First-principles data

| Compound | Space group | Functional | Partial charge on oxygen from Bader analysis [e] |
|---|---|---|---|
| LiCuMoO4 | I-4, no. 82 | r²SCAN | -1.10 |
| Li3VO4 | I-42m, no. 121 | r²SCAN | -1.23 |